First-principles data

cubic Cd₂Ca₆N [Fm3̄m], +1% biaxial strain in the (111) plane by r2SCAN → volume 29.0 Å³ per atom
CdSnSeTe [Amm2] by r²SCAN+rVV10 → volume 27.8 Å³ per atom